Simulation summary

| Formula | Space group | System | Method | HSE06+G0W0 band gap [eV] | Smallest direct QP gap between same-spin bands from one-shot GW on HSE06 [eV] | CBM exchange splitting (G0W0, HSE06 starting point) [eV] | VBM spin splitting (G0W0, HSE06 starting point) [eV] |
|---|---|---|---|---|---|---|---|
| NaFeF3 | Cmcm | start: HSE06 | G0W0@HSE06 | 5.88 | 6.23 | 0.00 | 0.00 |
| MgTiVO4 | Imma | start: HSE06 | G0W0@HSE06 | 2.28 | 2.39 | 0.04 | 4.43 |
| Sr2CuF6 | Cmce | start: HSE06 | G0W0@HSE06 | 8.36 | 8.92 | 0.81 | 0.45 |
| Mg2VO3 | C2/m | start: HSE06 | G0W0@HSE06 | 4.17 | 4.20 | 0.00 | 0.00 |
| Ca2VO3 | C2/m | start: HSE06 | G0W0@HSE06 | 4.11 | 4.13 | 0.00 | 0.00 |
| AgSnF6 | P-1 | start: HSE06 | G0W0@HSE06 | 5.24 | 5.31 | 2.33 | 0.09 |
| FeO | C2/c | start: HSE06 | G0W0@HSE06 | 2.39 | 2.39 | 0.00 | 0.00 |